r2SCAN predicts that a Zn atom (neighbours O at 1.84, 1.87 and 1.96 Å; nearest metal Zn at 2.79 Å) in amorphous In-Ga-Zn oxide (In:Ga:Zn = 1:2:1) (defect-free, quenched sample 8) (remark: not checked against measurements; a learned potential made the glass) has an initial-state Zn 1s binding-energy shift (relative to its element's mean in the defect-free film) of 0.18 eV.
TASK predicts that O interstitial near the amorphous Al$_{2}$O$_{3}$/amorphous InGa$_{3}$Zn$_{2}$O$_{8}$ interface (1.9 Å into the amorphous InGa3Zn2O8 from interface 1, bonded to 2 Ga + 1 Zn at charge +1, bonded to 1 Ga + 1 In + 1 Zn at charge -2) (remark: one site in one model; includes a wider rearrangement of the stack; the defect moves or rebonds away from this site; not converged with the cell's size; its depth differs with its charge; the same calculation in HSE06 missed its lab check) has an effective correlation energy U (charge -1) of -1.51 eV.
LAK on r2SCAN geometries gives an O atom (bonded to 2 Ga and 1 Zn at 1.86 to 1.98 Å) in amorphous Ga-Zn-O with Ga:Zn = 1:2 (pristine, quenched model 4) (remark: such values missed their lab check; a learned potential made the glass) a quadrupole coupling C_Q of ¹⁷O of 3.93 MHz.
r2SCAN+rVV10//rev-vdW-DF2 predicts that CH$_{3}$CH$_{2}$OH* → CH$_{3}$CHOH* + H* on Ru(0001) with 3.1 nm⁻² of preadsorbed N,N'-dimethylacetamidinate (1.59 nm² cell, Me-amd: N,N'-dimethylacetamidinate) (remark: not checked against measurements) has a reaction energy (each species adsorbed separately) of 0.23 eV.
r2SCAN on r2SCAN+rVV10 geometries gives a surface O atom (bonded to 2 Ti, and to Zr of the adsorbate; 1.2 Å below the adsorbate-free surface's top heavy atom; one of 2 alike) beside intact adsorbed ZrCl4 on anatase TiO$_{2}$(001) hydroxylated to 4.7 terminal OH groups/nm² (at a coverage of 0.78/nm²) (remark: the real surface's full reconstruction is left out) a Bader charge of O (ground state) of -1.21 e, a Bader charge of O (with the core hole, counting its charge) of -0.79 e and a range of the initial-state O 1s shifts over the like atoms (highest less lowest) of 0.14 eV.
RPBE//r2SCAN+rVV10 predicts that the etch step (*N)2SiF2 + HF(g) → (*N)SiF3 + *NH (HF breaking the Si-N back bond, with a neighbouring group of the surface as the proton's relay; once the site has reacted with 1 HF) on amorphous Si3N4 with 4.3 NH2 and 4.3 NH per nm² (at the Si that starts bonded to F at 1.59, F at 1.61, N at 1.73 and N at 1.75 Å, whose 1.73 Å bond breaks, 1.16 nm² cell) (remark: not checked against measurements; one patch of a glass that a learned potential made; one site of one small amorphous model; other bonds change too; the surface is metastable, as it has a lower form) has a reaction energy (from the separated reactants to the product, at the best site found) of -1.12 eV.
r2SCAN+rVV10 predicts that a free-standing Hf$_{0.5}$Zr$_{0.5}$O$_{2}$ slab (parent phase: tetragonal P42/nmc, orientation: (112), cation layers: 8) (top and bottom each with 1 replacement(s) of one O by 2 Cl per 37 Å² cell, alternating atomic layers of Hf and Zr, (hkl) in the 3.6 × 3.6 × 5.2 Å setting) (remark: not checked against measurements; it may have no barrier to the lower form; rough, as the bare film leaves this phase; only metastable) has an energy change from the bare film (per O replaced by 2 Cl, taking up HCl and giving off H2O, negative if favorable) of -2.461 eV.
r2SCAN+rVV10//rev-vdW-DF2 gives CH$_{3}$CH(CH$_{2}$)CH$_{3}$ ligand loss from Al(CH$_{3}$CH(CH$_{2}$)CH$_{3}$)(Me-amd)* to give Al(Me-amd)* and CH$_{3}$CH(CH$_{2}$)CH$_{3}$* on the Al/Ru termination of RuAl(110) (Me-amd: N,N'-dimethylacetamidinate) (remark: this method puts whole depositions too far uphill; the slab's lower magnetic state isn't used) a reaction energy (each species adsorbed separately) of -0.17 eV.